DFT results

the reaction CH2NH2* → CH2* + NH2* on Ru(10-11) | rev-vdW-DF2 (remark: this method missed its lab check) | barrier height from the adsorbed reactant to the transition state 1.07 eV
breaking of the Si–N bond by an aqueous F⁻ ion in a Si(NHSiH3)(OSiH3)(OH)-NHSiH3 cluster representing silicon oxynitride, with 3 extra explicit water molecules and 1 M etchant, via an associative route | PBE0-D3(BJ)/SMD//B3LYP-D4 (remark: this method missed its lab check) | Gibbs free energy of the reactant complex relative to the separated reactants at 25 °C 19.7 kJ/mol | activation free energy from the separated reactants to the first transition state (Si–F bond formation) at 25 °C 46.5 kJ/mol | Gibbs free energy at 25 °C of adduct intermediate Int1 referenced to the infinitely separated reactants 27.2 kJ/mol | free energy of the hydrogen-transfer transition state TS2 with respect to the isolated reactants at 25 °C 65.7 kJ/mol | ΔG of the second intermediate vs. separated reactants (adduct, 25 °C) 63.1 kJ/mol | ΔG(TS3, Si–N cleavage + H transfer) vs. separated reactants at 25 °C 61.4 kJ/mol